Calculated properties

FeZrO4 (Pc) by r²SCAN+U -> net magnetization 0.0 Bohr magnetons per atom
Ga5AlAs6 (P6_3cm) by r2SCAN meta-GGA -> net magnetization 0.0 Bohr magnetons per atom
PtAu2CrO6 (Pc) by r²SCAN+U (remark: the magnetic order is undecided) -> net magnetization 0.2 Bohr magnetons per atom
SrMgIn2O5 (Pbam) by r2SCAN meta-GGA -> net magnetization 0.0 Bohr magnetons per atom
CoMnFeCrN4 (Pc) by r2SCAN meta-GGA -> net magnetization 0.2 Bohr magnetons per atom
Fe2PdSn (P3m1) by r2SCAN meta-GGA (remark: the magnetic order is undecided) -> net magnetization 1.4 Bohr magnetons per atom
Ga2HfTaN5 (Cm) by r2SCAN meta-GGA -> net magnetization 0.0 Bohr magnetons per atom
Zr2TiO6 (Fddd) by r2SCAN meta-GGA -> net magnetization 0.0 Bohr magnetons per atom
InGaO2 (I4mm) by r2SCAN meta-GGA -> net magnetization 0.0 Bohr magnetons per atom
Cu5Ti5Ta4VO25 (P2_1) by r2SCAN meta-GGA -> net magnetization 0.0 Bohr magnetons per atom
Ir3V2O10 (P42/mnm) by r2SCAN meta-GGA (remark: the magnetic order is undecided) -> net magnetization 0.0 Bohr magnetons per atom
Tb2InGe2 (P4/mbm) by r2SCAN meta-GGA (remark: 4f moments left out) -> net magnetization 0.0 Bohr magnetons per atom
NbCu4 (I4/m) by r2SCAN meta-GGA -> net magnetization 0.0 Bohr magnetons per atom
W2FeB2 (Immm) by r2SCAN meta-GGA (remark: the magnetic order is undecided) -> net magnetization 0.0 Bohr magnetons per atom
Cu3GaO3 (P1) by r2SCAN meta-GGA -> net magnetization 0.0 Bohr magnetons per atom
SnGeS3 (P2_1/m) by r²SCAN+rVV10 -> net magnetization 0.0 Bohr magnetons per atom
SnNbF6 (R-3) by r²SCAN+rVV10 -> net magnetization 0.0 Bohr magnetons per atom
CrF (Pnma) by r²SCAN+U -> net magnetization 0.0 Bohr magnetons per atom
YTiN (P6_3/mmc) by r2SCAN meta-GGA (remark: the magnetic order is undecided) -> net magnetization 0.2 Bohr magnetons per atom
GaTaO2 (P-6m2) by r2SCAN meta-GGA -> net magnetization 0.0 Bohr magnetons per atom
Ti2N2Se (P63/mmc) by r2SCAN meta-GGA -> net magnetization 0.0 Bohr magnetons per atom
Mo3O8 (P2_1/c) by r²SCAN+U -> net magnetization 0.0 Bohr magnetons per atom
NiTi2V2N3 (P2_1/m) by r2SCAN meta-GGA -> net magnetization 0.0 Bohr magnetons per atom
ScAgSn (F-43m) by r2SCAN meta-GGA -> net magnetization 0.0 Bohr magnetons per atom